Computed values

theta-Al2O3 (C2/m, #12), O vacancy, O site in a shell of 3 Al, mean radius 1.79 Å, charge states +1 and 0 with net moments of 1 μB and 0 μB respectively, the +1 state being metastable / HSE06 (remark: one charge is never the lowest (negative U); such barriers missed their lab check, and real ones can be far lower) / classical capture barrier from the configuration-coordinate curves (electron capture at charge +1): 0.87 eV / Marcus capture barrier (electron capture at charge +1): 0.87 eV / classical capture barrier from the configuration-coordinate curves (hole capture at charge 0): 0.27 eV / Marcus capture barrier (hole capture at charge 0): 0.21 eV
cubic GaP, Nb-on-Ga substitution, spin magnetic moments of 1 and 2 μB in charge states +1 and 0, respectively / HSE06 (remark: from an extrapolated curve; such barriers missed their lab check, and real ones can be far lower) / classical capture barrier from the configuration-coordinate curves (hole capture at charge 0): 0.35 eV